DFT results

Co<sub>2</sub>Au<sub>5</sub>Si (Pbam) was studied in optB86b-vdW, where its DOS within ~0.4 eV of E<sub>F</sub> equals 0.739 states/eV per atom, its degree of spin polarisation around E<sub>F</sub> equals -45.98 % and its maximum spin magnetic moment on a single atom equals 0.910 Bohr magnetons.
Y<sub>3</sub>Sc<sub>3</sub>P<sub>2</sub>As<sub>3</sub>Sb (Cm) was studied in rev-vdW-DF2, where its DOS within ~0.4 eV of E<sub>F</sub> equals 0.151 states/eV per atom.
Sn<sub>3</sub>Si<sub>5</sub>C<sub>6</sub>Ge<sub>2</sub> (P3m1) ((0001) in-plane biaxial strain of +1.6%, no out-of-plane cell relaxation) was studied in PBEsol, where its DOS within ~0.4 eV of E<sub>F</sub> equals 0.127 states/eV per atom.
NpNi2Ge2 (P4/mmm) (+1% uniaxial strain along [001]) was studied in PBEsol+SOC (remark: doubtful), where its DOS within ~0.4 eV of E<sub>F</sub> equals 1.785 states/eV per atom, its maximum spin magnetic moment on a single atom equals 3.101 Bohr magnetons and its highest atom-resolved orbital moment m<sub>L</sub> in absolute value equals 3.229 Bohr magnetons.
W<sub>3</sub>MnSe<sub>8</sub> (R-3m) was studied in r2SCAN+rVV10, where its DOS within ~0.4 eV of E<sub>F</sub> equals 0.480 states/eV per atom, its degree of spin polarisation around E<sub>F</sub> equals 7.71 % and its maximum spin magnetic moment on a single atom equals 3.519 Bohr magnetons.
CeAs<sub>5</sub> (P2<sub>1</sub>/m) (with the lattice vectors of CeP<sub>5</sub>) was studied in HSE06, where its DOS within ~0.4 eV of E<sub>F</sub> equals 0.465 states/eV per atom.
Ti<sub>3</sub>TaAl<sub>2</sub>N<sub>2</sub> (P-6m2) was studied in r²SCAN, where its DOS within ~0.4 eV of E<sub>F</sub> equals 0.418 states/eV per atom.
TiRuO<sub>4</sub> (C2/m) was studied in LDA, where its DOS within ~0.4 eV of E<sub>F</sub> equals 0.625 states/eV per atom, its degree of spin polarisation around E<sub>F</sub> equals -19.47 % and its maximum spin magnetic moment on a single atom equals 1.126 Bohr magnetons.
WMo<sub>10</sub> (C2/m) was studied in HSE06, where its DOS within ~0.4 eV of E<sub>F</sub> equals 0.451 states/eV per atom.
Within rev-vdW-DF2, VSn<sub>2</sub>PtS<sub>8</sub> (P-3m1) (with the lattice vectors of VSn<sub>2</sub>PtSe<sub>8</sub>) is found to have a DOS within ~0.4 eV of E<sub>F</sub> of 0.349 states/eV per atom, a degree of spin polarisation around E<sub>F</sub> of 66.47 % and a maximum spin magnetic moment on a single atom of 1.380 Bohr magnetons.
Fe<sub>5</sub>Pt<sub>4</sub> (I4/mmm) (AFM stacking of FM (001) layers) was studied in r²SCAN, where its DOS within ~0.4 eV of E<sub>F</sub> equals 0.733 states/eV per atom and its maximum spin magnetic moment on a single atom equals 3.141 Bohr magnetons.
Within LDA, TaSn<sub>4</sub>S<sub>10</sub> (P-3m1) is found to have a DOS within ~0.4 eV of E<sub>F</sub> of 0.166 states/eV per atom.
Within SCAN, HfNbS4 (P-3m1) (+1.6% uniaxial strain along [1-100]) is found to have a DOS within ~0.4 eV of E<sub>F</sub> of 0.358 states/eV per atom.
Hf<sub>3</sub>Ta<sub>2</sub>WN<sub>6</sub> (P3m1) (uniaxial strain ε = +3% along [11-20]) was studied in rSCAN, where its DOS within ~0.4 eV of E<sub>F</sub> equals 0.327 states/eV per atom.
CuSbF6 (R-3) was studied in PBEsol, where its DOS within ~0.4 eV of E<sub>F</sub> equals 0.342 states/eV per atom, its degree of spin polarisation around E<sub>F</sub> equals -19.06 % and its maximum spin magnetic moment on a single atom equals 0.108 Bohr magnetons.
HfZrTi<sub>2</sub>Si<sub>8</sub> (Pm) was studied in LAK, where its DOS within ~0.4 eV of E<sub>F</sub> equals 0.257 states/eV per atom.
LuSe<sub>5</sub> (Cmcm) was studied in HSE06+D3(BJ), where its DOS within ~0.4 eV of E<sub>F</sub> equals 0.290 states/eV per atom.
Within SOGGA, Pd<sub>8</sub>AuGe<sub>2</sub> (C2/m) is found to have a DOS within ~0.4 eV of E<sub>F</sub> of 0.500 states/eV per atom.
ordered Zr<sub>2</sub>Zn<sub>0.5</sub>Cd<sub>0.5</sub> (P4/nmm) was studied in PBEsol, where its DOS within ~0.4 eV of E<sub>F</sub> equals 0.969 states/eV per atom.
Mg3HfIr8 (P3m1) (on the lattice of Mg3HfCo8) was studied in vdW-DF, where its DOS within ~0.4 eV of E<sub>F</sub> equals 0.433 states/eV per atom.
VAu<sub>2</sub> (Cmcm) ((010) plane strained biaxially by +3.6%) was studied in vdW-DF2, where its DOS within ~0.4 eV of E<sub>F</sub> equals 0.882 states/eV per atom and its maximum spin magnetic moment on a single atom equals 2.314 Bohr magnetons.
Within PBEsol, Ca<sub>2</sub>V<sub>2</sub>Ni<sub>11</sub>Pd (I4/mmm) is found to have a DOS within ~0.4 eV of E<sub>F</sub> of 0.903 states/eV per atom.
Sr3In2O4Te2 (R-3m) (on the lattice of Sr3Bi2O4Te2) was studied in HSE06+D3(BJ), where its DOS within ~0.4 eV of E<sub>F</sub> equals 0.153 states/eV per atom.
Within MS-B86bl, Ti<sub>2</sub>PtAl<sub>3</sub> (P6<sub>3</sub>/mmc) ((0001) plane strained biaxially by +1%) is found to have a DOS within ~0.4 eV of E<sub>F</sub> of 0.603 states/eV per atom, a degree of spin polarisation around E<sub>F</sub> of -15.68 % and a maximum spin magnetic moment on a single atom of 0.865 Bohr magnetons.
PbCoS<sub>2</sub> (P4/nmm) (AFM stacking of FM (110) layers) was studied in r²SCAN, where its DOS within ~0.4 eV of E<sub>F</sub> equals 0.484 states/eV per atom.
Within PBEsol, Ti<sub>8</sub>Ni<sub>3</sub>Ag (P4/mmm) is found to have a DOS within ~0.4 eV of E<sub>F</sub> of 0.809 states/eV per atom, a G<sub>VRH</sub> of 61.64 GPa, a VRH-averaged elastic modulus E of 162.1 GPa, an elastic tensor component C<sub>11</sub> of 240.6 GPa, an elastic tensor component C<sub>12</sub> of 82.71 GPa and an elastic tensor component C<sub>13</sub> of 123.0 GPa.
Within PBEsol, Mo2WCo5Ni4 (Pmm2) (at 2 GPa) is found to have a DOS within ~0.4 eV of E<sub>F</sub> of 1.119 states/eV per atom.
Within HSE06, ordered InSb<sub>0.5</sub>As<sub>0.5</sub> (P-6m2) is found to have a DOS within ~0.4 eV of E<sub>F</sub> of 0.345 states/eV per atom.
Y<sub>2</sub>C<sub>3</sub> (yttrium sesquicarbide) (I-43d) (uniaxial strain ε = -3% along [110]) was studied in r²SCAN, where its DOS within ~0.4 eV of E<sub>F</sub> equals 0.291 states/eV per atom, its strain energy equals 3.644 meV/atom and its uniaxial stress σ (positive in tension) equals -4.372 GPa.
BaSrCr<sub>4</sub>O<sub>8</sub> (P-31m) was studied in PBEsol, where its DOS within ~0.4 eV of E<sub>F</sub> equals 0.473 states/eV per atom, its degree of spin polarisation around E<sub>F</sub> equals 75.80 % and its maximum spin magnetic moment on a single atom equals 2.691 Bohr magnetons.
Within r²SCAN, Cd<sub>3</sub>Hg<sub>4</sub>S<sub>3</sub>Se<sub>4</sub> (R3m) (remark: doubtful) is found to have a DOS within ~0.4 eV of E<sub>F</sub> of 0.334 states/eV per atom.
Within r²SCAN, SrLa<sub>2</sub>Pd<sub>9</sub> (R-3m) (P = 12 GPa) is found to have a DOS within ~0.4 eV of E<sub>F</sub> of 0.479 states/eV per atom.